Computed values

InGaSSe in P3m1, trigonal
functional: PBE+D3(BJ)
lattice parameter a: 3.815 angstrom
lattice parameter c: 16.12 angstrom